{"compound": "spinel Sn3N4", "space_group": "Fd-3m", "method": "PBEsol", "volume per atom [Å3/atom]": 13.1}
{"compound": "LiMg", "space_group": "P-6m2, hexagonal", "method": "PBEsol", "volume per atom [Å3/atom]": 21.1}
{"compound": "B2NP", "space_group": "P-6m2", "method": "rVV10", "bulk modulus B [GPa]": 87}
{"compound": "HfZrN2", "space_group": "P-6m2", "system": "P-6m2 order with 50% unlike pairs", "method": "PET-OMAD-S (machine-learned potential)", "relative energy taking the P-6m2 atomic ordering with 25% unlike-species pairs as zero [meV per atom]": -2.898}
{"compound": "Mo3IrO8", "space_group": "R-3, rhombohedral", "method": "PBE", "cell length a [Å]": 7.055, "lattice constant c [Å]": 8.639, "density [g/cm3]": 8.136, "mean nearest-neighbour distance [Å]": 2.034, "shortest bond length from Mo to its first coordination sphere [Å]": 2.031, "maximum distance from Mo to its first-shell neighbors [Å]": 2.040}
{"compound": "Pt2PdNiSi4", "space_group": "Pm, monoclinic", "system": "+1% uniaxial strain along [001]", "method": "PET-OMat-S (machine-learned potential)", "volume per atom [Å3/atom]": 14.5}
{"compound": "FeCo3Ni8O16", "space_group": "R3m, rhombohedral", "method": "PBE+U", "total magnetic moment per atom [μB/atom]": 0.18}
{"compound": "WIrO6", "space_group": "P4/mmm, tetragonal", "system": "+1% biaxial strain in the (100) plane, other dimensions held", "method": "PBE", "mean nearest-neighbour distance [Å]": 1.908, "shortest bond length from Ir to its first coordination sphere [Å]": 1.907, "maximum distance from Ir to its first-shell neighbors [Å]": 1.914}